Calculated properties

Q: What does transition-state theory on r²SCAN+rVV10 give for the reaction Ru(tmm)(CO)3 → Ru(tmm)(CO)2* + CO* (Ru(tmm)(CO)3 = tricarbonyl(trimethylenemethane)ruthenium) at a full inhibitor layer of butyltrihydroxysilane (bound by Si(nBu)(OH)3 → SiC4H11O3* + ½ H2; 5.1 per nm²), less one molecule per cell, on clean (0001) surface of ruthenium (10 Pa gas pressure, 1.57 nm² cell) (remark: not checked against measurements; from a constrained structure, not a true saddle; the product can fall back, so it assumes a further step that takes 1 s; the reference layer relaxed to a lower form; the top may be a constrained point on the way into the layer; with estimated vibrations)?
A: The lg(r_net / s⁻¹) per site, competing pathways excluded, T = 150 °C is -12.5, the lg(r_net / s⁻¹) per site, competing pathways excluded, T = 250 °C is -12.8 and the lg(r_net / s⁻¹) per site, competing pathways excluded, T = 350 °C is -13.0.

Q: What does optB88-vdW//r²SCAN+rVV10 give for the reaction Si-H* + RuO4 → Si-(RuO4·H)* on (101) face of α-cristobalite (SiO2) bearing 4.9 silicon–hydrogen bonds per square nanometer (1.63 nm² periodic slab model) (remark: r2SCAN+rVV10 missed its lab check on barriers)?
A: The E_TS − E(separated reactants) is 0.07 eV.